compound & functional & remark & activation enthalpy at 298 K (from separated reactants, singlet path) [kJ/mol] \\
\hline
silylation channel of the gas-phase SiF4 + SiH2Cl2 reaction leading to SiHCl2SiF3 + HF & PBE0-D3(BJ)//ωB97X-D3(BJ) & not checked against measurements & 280.3 \\